Computed values

crystal & space group & method & remark & formation energy [eV atom⁻¹] \\
\hline
CoMg$_3$O$_4$ & Cmmm, No. 65 & WC & doubtful: it includes the strain energy of another functional's geometry & -2.4 \\
Sn$_3$Pd$_2$ & P6$_3$/mmc, No. 194 & SevenNet-l3i5 (machine-learned potential) & - & -0.4 \\
CdMg$_2$Te$_3$ & I4/mmm, No. 139 & r²SCAN+SOC & doubtful: it includes the strain energy of another functional's geometry & -0.8 \\
HgCu$_2$GeS$_2$Te$_2$ & Fmm2, No. 42 & DFT-HSE06 & doubtful: it includes the strain energy of another functional's geometry & -0.3 \\